Formula  Space group  Case  Theory  Remark  Result
α-cristobalite SiO2(101) surface with 4.9 single silanol groups per nm²  -  band of the O-H stretch of hydrogen-bonded OH bonded to Si (2 modes per cell) at the reacting site before the step Hf-O-H* + ZnEt2 → Hf-O-ZnEt* + C2H6 (earlier: HfCl4 binds at O-H and loses Cl as HCl, then H2O replaces the grafted group's Cl with OH, releasing HCl (three times)), 1.6 nm² cell  PBEsol  not checked against measurements; rough, from few k-points  infrared intensity (per cell, summed over both in-plane directions) 3400 km/mol
gas-phase dissociative electron attachment e⁻ + ZrH(NHMe)3 → ZrH(NHMe)2⁻ + NHMe  -  -  CCSD(T)//ωB97X-D3(BJ)  not checked against measurements  thermochemical threshold energy at 0 K 3.80 eV
hydroxylated monoclinic HfO2 (-111) facet with 2.3 terminal OH and 2.3 μ-OH groups per nm²  -  B atom (bonded to 3 C, and to O of the surface) of intact adsorbed BMe3, coverage 0.76 per nm²  r²SCAN+rVV10  -  shortest bond length B-C 1.61 Å; longest bond length B-C 1.62 Å; bond length B-O (to the surface) 1.64 Å; height above the adsorbate-free surface's top heavy atom 1.4 Å
In-Ga-Zn oxide (amorphous, 3:1:2 metal atomic ratio)  -  Zn atom (bonded to 5 O; 3.49 Å from the defect) at an O vacancy (charge 0; the missing O was bonded to 3 In; nearest metals In at 1.9 Å, In at 1.9 Å, In at 2.3 Å, Zn at 3.5 Å and Zn at 3.5 Å)  HSE06 on r²SCAN geometries  such values missed their lab check; a learned potential made the glass; the sign means little, as η is near 1  quadrupole coupling C_Q of ⁶⁷Zn 7.0 MHz
perovskite SrTiO3 with 2 Na for Sr and 2 Ta for Ti in 8 formula units  -  one quasi-random cell, stress-free, space group Cm, pseudocubic axes a ≤ b ≤ c  PBEsol on r²SCAN+rVV10 geometries  not checked against measurements  mean Born effective charge of Ti along a 6.70 e; mean Born effective charge of Ti along b 6.87 e; mean Born effective charge of Ti along c 6.87 e; mean Born effective charge of Ta along a 7.71 e; mean Born effective charge of Ta along b 8.04 e; mean Born effective charge of Ta along c 8.04 e
CpH* on RuAl(110) (Al/Ru termination)  -  -  detailed balance with unit sticking on rev-vdW-DF2  this method missed its lab check on binding energies  log10 of the desorption rate constant in s⁻¹ (200 °C) -3.7; log10 of the desorption rate constant in s⁻¹ (300 °C) 0.1; log10 of the desorption rate constant in s⁻¹ (400 °C) 2.7
amorphous In-Zn oxide (In:Zn = 1:2)  -  Zn atom (bonded to 4 O at 1.94 to 2.01 Å) (the higher in coupling of 2 such), defect-free, quenched sample 7  r2SCAN  such values missed their lab check; a learned potential made the glass  quadrupole coupling C_Q of ⁶⁷Zn -15.0 MHz; field-gradient asymmetry η 0.41
4H-SiC  -  H interstitial neighboring O on the C site, on the quasi-cubic site of C, net spin 0 μB at charge +1 and 1 μB at charge 0, in a metastable form at charge +1  DD-r²SCAN  -  mass-weighted displacement ΔQ between the charge states (+1/0) 1.31 amu^½ Å; largest displacement of an atom between the charge states (+1/0) 0.27 Å
GaSb  F-43m  under a constant hydrostatic pressure of 4 GPa, in tension along [100], other stresses relaxed, stress and strain counted from the hydrostatic state  r2SCAN  -  true tensile stress (at 1% tensile strain) 0.70 GPa; true tensile stress (at 2.5% tensile strain) 1.77 GPa; true tensile stress (at 5% tensile strain) 3.66 GPa; true tensile stress (at 7.5% tensile strain) 5.62 GPa; true tensile stress (at 10% tensile strain) 7.60 GPa; true tensile stress (at 12.5% tensile strain) 9.50 GPa
Sc-doped wurtzite ZnO with Sc on 8.33% of cation sites and charge-compensating vacancies on 4.17% of cation sites  -  stress-free, one quasi-random Zn42Sc4O48 cell, uniform polarization reversal through the layered hexagonal structure  r²SCAN+rVV10  this method missed its lab check; real films switch at far lower fields  intrinsic coercive field from the path's steepest slope (forward) 9.7 MV/cm; intrinsic coercive field from the path's steepest slope (backward) 9.9 MV/cm
bixbyite In2O3  -  Os on the In site, on the In site with 6 O neighbours at a mean 2.19 Å, net spin 2 μB at charge +3 and 3 μB at charge +2, in a metastable form at charge +2  HISS  such values missed their lab check  vertical emission energy if radiative (electron capture at charge +3) 1.07 eV; vertical photoionization energy (electron release from charge +2) 3.47 eV
hydroxylated anatase TiO2(001) slab with 4.7 terminally bound OH per nm² of surface  -  I atom (in H2ISi; bonded to Si; accepting 2 H bonds from O) of reacted SiH2I2 (split into H2ISi (on O) and I (on Ti)), coverage 0.78 per nm²  PBEsol ΔSCF on r²SCAN+rVV10 geometries  not checked against measurements; the real surface's full reconstruction is left out; other products may be lower  core-level I 3d5/2 binding-energy shift (relative to I bonded to Si in gaseous SiH2I2) -1.26 eV
Mg at the fcc Rh Σ5 (310)[001] symmetric tilt GB  -  substituting on the most open Rh site, one solute atom per 0.91 nm²  r2SCAN  this method missed its lab check  segregation energy from a substitutional site in bulk Rh (negative if bound) -0.48 eV
β-Si3N4  -  O interstitial neighboring P on the Si site, net spin 0 μB at charge +1 and 1 μB at charge 0, in a metastable form at charge 0  r2SCAN  the pair isn't bound at some charges; such values missed their lab check  emission width at 0 K (hole capture at charge 0) 0.78 eV
Cu  Fm-3m  ordered alloy with Rh substituting for 1 of 16 Cu atoms, neutral Cu15Rh cell of symmetry Im-3m, in tension along [110], other stresses relaxed  PBEsol  not checked against measurements; earlier instabilities weren't tested  ideal tensile strength (first peak of the true stress) 5.96 GPa; engineering tensile strain at the peak stress 7.5 %; change in the ideal tensile strength from the pure host's 5.1 %
amorphous gallium zinc oxide with an atomic Ga:Zn ratio of 1:5  -  O atom (bonded to 4 Zn; 2.91 Å from the defect) at an O vacancy holding one H (charge -1; as H on metal; the missing O was bonded to 5 Zn; nearest metals Zn at 2.0 Å, Zn at 2.0 Å, Zn at 2.2 Å, Zn at 2.4 Å and Zn at 2.5 Å)  r2SCAN  not checked against measurements; a learned potential made the glass; it may ionize in a larger cell; metals trap two of the electrons, and in HSE06 such forms are almost never as stable as charge +1; without the cell's charged background, about 0.2 eV higher per unit of positive charge; with the core hole its sign may differ  initial-state O 1s binding-energy shift (relative to its element's mean in the defect-free film) -0.27 eV; initial-state O 1s binding-energy shift (relative to the same atom without the defect) -0.24 eV
D1a WNi4  -  -  PBEsol + Boltzmann transport  the same calculation in r2SCAN missed its lab check  phonon-limited resistivity at 673 K (along a) 72.8 μΩ cm; phonon-limited resistivity at 673 K (along c) 46.7 μΩ cm; phonon-limited resistivity at 673 K (averaged over directions) 61.3 μΩ cm
cubic SrTiO3  Pm-3m  Ba on Sr's site, in the growth that favours it most, with chemical potentials relative to the elements of -4.87 eV for Ba and -5.08 eV for Sr  r²SCAN with HSE06 band edges  not checked against measurements  formation energy with Fermi level at valence band top (charge 0) 0.12 eV; formation energy with Fermi level in mid gap 0.12 eV
ZnInGaO4  R3m  Ag on the Ga site, ordered model, neutral  PBEsol  its small supercell probably lowers the symmetry  distance from Ag to O (the nearest O) 1.97 Å; stretching force constant between Ag and O (the nearest O) 13.0 eV/Å²; distance from Ag to O (the 2nd nearest O) 1.99 Å; stretching force constant between Ag and O (the 2nd nearest O) 10.6 eV/Å²; distance from Ag to O (the 3rd to 4th nearest O) 2.11 Å; stretching force constant between Ag and O (the 3rd to 4th nearest O) 5.1 eV/Å²
the aqueous oxidation of the Si-H bond of SiH(SiH3)F-H (a cluster model of silicon) by H2O2  -  3 further explicit waters, etchant at 1 mol/L, multistep oxidation  ωB97M-V/SMD//B3LYP-D4  this method missed its lab check  Gibbs energy barrier at 25 °C (largest rise from the reactants or any minimum reached first) 112.2 kJ/mol; log10 of the Eyring rate per bond in s⁻¹ (25 °C, 1 mol/L of etchant) -6.9; log10 of the second-order Eyring rate constant per bond in L mol⁻¹ s⁻¹ (25 °C, dilute limit) -6.9
SiH3 adsorbed on Si-terminated C54-TiSi2(111) precovered with 3.9 (Cp) per nm²  -  1.82 nm² cell  rev-vdW-DF2  the surface itself rearranges; the layer has a lower arrangement that the search missed  net Bader charge on the adsorbate -0.58 e; work function change on adsorption -0.03 eV; highest harmonic wavenumber of the adsorbate 2132 cm-1
bare (0001)-oriented cobalt surface  -  surface Co atom (bonded to 9 Co, and to C of the adsorbate; level with the adsorbate-free surface's top heavy atom) beside intact adsorbed RuCp2, coverage 1.19 per nm²  r²SCAN+rVV10  partly dissociated, with a bond stretched by over 18%; at best metastable, as a reacted form is lower  shortest bond length Co-Co 2.39 Å; longest bond length Co-Co 2.51 Å; bond length Co-C (to the adsorbate) 2.29 Å
cubic La2O3  Ia-3  Ag interstitial, in the growth that favours it most, with chemical potentials relative to the elements of 0 eV for Ag  r²SCAN with HSE06 band edges  a lower state may be missing; not checked against measurements  formation energy with Fermi level at valence band top (charge +3) -1.67 eV; formation energy with Fermi level at valence band top (charge +2) -1.03 eV; formation energy with Fermi level at valence band top (charge +1) -0.14 eV; formation energy with Fermi level at valence band top (charge 0) 3.98 eV; formation energy with Fermi level at valence band top (charge -1) 7.71 eV; formation energy with Fermi level in mid gap 2.32 eV
hydroxylated α-Al2O3(0001) surface with 15.3 bridging OH groups per nm²  -  band of the O-H stretch of weakly hydrogen-bonded OH bonded to two Al (the higher in wavenumber of 2 such; one mode per cell) at the reacting site before the step O-SiMe3* + TiCl4 → O-TiCl3* + SiMe3Cl (earlier: SiMe3(NMe2) binds at O-H and loses NMe2 as HNMe2), 1.4 nm² cell  PBEsol  -  mean length of the stretching bonds 0.967 Å
MoCp(CO)2(NO) adsorbed on Mo(321) precovered with 10.8 O per nm²  -  1.67 nm² cell  RPBE//rev-vdW-DF2  the same calculation in rev-vdW-DF2 missed its lab check on clean surfaces  adsorption energy (negative if bound) 0.01 eV
m-ZrO2  -  Si on the Zr site neighboring Si on the Zr site, charge +1, spin 1/2, about C1 symmetry, nucleus: O with 1 O at 2.13 Å and 3 Zr at 2.16 to 2.21 Å, with the most spin  r²SCAN on HSE06 geometries  in a test radical the isotropic part was over 25% off the all-electron value  isotropic ¹⁷O hyperfine coupling a -105 MHz; axial ¹⁷O hyperfine coupling b (A∥ = a + 2b) -90.1 MHz
Nb4N3  I4/mmm  vacancy-assisted Ni migration, on Nb's site, paired with a vacancy of Nb  PBEsol on r²SCAN geometries  not checked against measurements; a lower path may be missing; activation energies built on it missed their lab check  migration barrier (within the (001) plane) 3.31 eV; upper bound on the migration barrier (in all three dimensions) 3.33 eV; top of the highest hop in which the guest moves (above the lowest guest-vacancy pair) 0.51 eV
H interstitial near the interfaces of ZrO2 on SiO2 on Si(001)  -  0.7 Å into the amorphous SiO2 from interface 1, the upper (001) face of Si against SiO2, bonded to 2 Si at charge +1, bonded to 1 Zr at charge -1  r2SCAN  one site in one model; one charge is only metastable; its depth differs with its charge; the same calculation in HSE06 missed its lab check  transition level above valence band of Si (+1/-1) -0.12 eV
diamond cubic Si  -  vanadium interstitial neighboring an Au substitutional, charge -1, spin 3/2, about C3v symmetry, nucleus: Si with 4 Si at 2.34 to 2.36 Å, 5.97 Å from the atom with the most spin, mean of 3 alike  DD-PBE0 on HSE06 geometries  sensitive to the k-mesh; the isotropic part lacks core polarization  isotropic ²⁹Si hyperfine coupling a -5.53 MHz; axial ²⁹Si hyperfine coupling b (A∥ = a + 2b) -0.43 MHz
stibnite Sb2S3  Pnma  Bi on S's site, on the 4c site with 3 Sb neighbours at a mean 2.75 Å  r²SCAN+rVV10 with HSE06 band edges  a charge may not be stable; this method missed its lab check  highest stable charge 7 e
the aqueous cleavage of the In-N bond of In(OH)F(H2O)-NHIn(OH)2(H2O) (a cluster model of InN) by water  -  3 further explicit waters, in pure water, hydrolysis  ωB97M-V/C-PCM//B3LYP-D4  this method missed its lab check; the metal has fewer neighbors than in many solids, so may react far more easily than its film; the metal may hold too few waters; ωB97M-V's barriers on metals are below measured ones; forms with a further bridge, which can be much lower, were left out  Gibbs energy barrier at 25 °C (largest rise from the reactants or any minimum reached first) 66.1 kJ/mol; log10 of the Eyring rate per bond in s⁻¹ (25 °C, in pure water) 1.2
a-As2Se3  -  one H2O molecule, at one cell's bottleneck, centred 1.99 Å from the nearest atom of the undisturbed glass, closest contact H to Se 2.32 Å  transition-state theory on r²SCAN+rVV10  not checked against measurements; a learned potential made the glass; may hold only below about 10^3 Pa; one of the path's saddles is unconfirmed, so the barrier may be too low; a lower path may be missing; uncertain by an order of magnitude or more; a real film may be far more permeable  log10 of the permeability in mol/(m s Pa) (that cell's, dilute gas, 25 °C) -21.4